According to r2SCAN ΔSCF on r2SCAN+rVV10 geometries, a Si atom (bonded to 4 O, and to W of the surface) of intact adsorbed Si(OEt)4 on bare W(110) slab (surface coverage 0.88 nm⁻²) (remark: not checked against measurements; partly dissociated, with a bond stretched by over 18%; at best metastable, as a reacted form is lower) has a core-level Si 2p3/2 binding-energy shift (relative to Si bonded to 4 O in gaseous Si(OEt)4, after adding the adsorbate-free surface's work function) of -0.92 eV, an initial-state part of the Si 2p3/2 shift (relative to Si bonded to 4 O in gaseous Si(OEt)4, after adding the adsorbate-free surface's work function) of 2.03 eV and a final-state (screening) part of the Si 2p3/2 shift (relative to Si bonded to 4 O in gaseous Si(OEt)4, after adding the adsorbate-free surface's work function) of -2.95 eV.